PBEsol gives intermetallic TmTi3Bi4 in Fmmm a heat of formation of -0.45 eV per atom.